orthorhombic TiVB2 (space group Pmc2_1), 15 GPa by r²SCAN → density of states within about 0.2 eV of the Fermi level 0.387 states/eV per atom
rhombohedral CdSnCl6 (space group R-3) by SevenNet-0+D3(BJ) (machine-learned potential) → shear modulus (Hill average) 15.42 GPa, Young's modulus (Hill average) 39.67 GPa, elastic constant C11 47.37 GPa, elastic constant C12 18.36 GPa, elastic constant C13 22.26 GPa, elastic constant C33 61.36 GPa
monoclinic LaCe2Sn3Bi6 (space group C2/m) by r²SCAN → shortest distance from La to its first shell of neighbours 3.426 Å, longest distance from La to its first shell of neighbours 3.557 Å
tetragonal Rh6AgAuZn4 (space group I4/mmm) by GGA-PBEsol → bulk modulus 199 GPa
monoclinic CH7N7O4 (space group Pc), +0.75% isotropic strain within the (001) plane by B3LYP → computed band gap 4.1 eV
orthorhombic HgPb3Se2Te2 (space group Cmmm), +1.2% isotropic strain within the (010) plane by SevenNet-l3i5 (machine-learned potential) → volume 32 Å³/atom
hexagonal Zr4SnC2Se (space group P-6m2), -2.25% isotropic strain within the (0001) plane by GGA-PBEsol → volume 16 Å³/atom
hexagonal Hf4SnC2As (space group P-6m2) by rMGGAC → reflectance at 589 nm 51.18 %, refractive index at 589 nm 2.892, extinction coefficient at 589 nm 2.924, refractive index at 193 nm 1.807, extinction coefficient at 193 nm 1.902
triclinic GeSiO4 (space group P1) by MACE-MPA-0 (machine-learned potential) → energy relative to the Cm order with 75% unlike pairs 1.569 meV/atom
N2S3O (space group Cc) by r2SCAN+D3(BJ) → volume 18 Å³/atom
orthorhombic Nb5Ru (space group Cmmm) by TASK → density of states within about 0.2 eV of the Fermi level 0.694 states/eV per atom
rhombohedral Ba4O3 (space group R-3m), 2 GPa by SCAN+rVV10 → density of states within about 0.2 eV of the Fermi level 0.352 states/eV per atom
monoclinic Au5BiO5 (space group C2/m) by GGA-PBEsol → computed band gap 0.0 eV
rhombohedral Rb3K2HgSb2 (space group R-3m) by PET-OMAD-S (machine-learned potential) → bulk modulus 13 GPa
InAlS2Se (space group Cmc21) by DFT-LDA → computed band gap 1.5 eV
orthorhombic Y4SnPTe2 (space group Imma) by HSE → volume 28 Å³/atom
cubic CrMn2Fe (space group Fm-3m) by PET-OMat-S (machine-learned potential) (remark: doubtful: the cell is unstable against strain in DFT) → bulk modulus 132 GPa
tetragonal UPS (space group P4/nmm) by GGA-PBEsol → lattice constant a 3.713 Å, lattice constant c 7.767 Å, density 9.336 g/cm³, mean distance to the nearest neighbour 2.673 Å; vs expt.: a = 3.813, c = 7.981 Å (ZrSiS type)
monoclinic Zr4Te5S (space group C2/m), +3% biaxial strain in (010), no Poisson relaxation by r²SCAN → energy relative to the unstrained cell 16.51 meV/atom, mean in-plane stress, positive in tension 2.987 GPa
cabriite (Pd2CuSn) by r²SCAN → volume 15 Å³/atom
cubic MnRuFeAl (space group F-43m) by PBEsol+SOC (remark: not the ground state) → density of states within about 0.2 eV of the Fermi level 0.326 states/eV per atom, largest spin moment on one atom 2.370 μB, largest orbital moment on one atom, in size 0.015 μB
rhombohedral TlLaIn2Cl6 (space group R3) by WC (remark: doubtful: it includes the strain energy of another functional's geometry) → energy of formation -1.5 eV/atom
Cd2SnGeP2Sb2 (space group C2) by PET-OMat-S (machine-learned potential) → energy of formation 0.0 eV/atom
Cu3Co (space group Immm) by MACE-MPA-0 (machine-learned potential) → energy of formation 0.2 eV/atom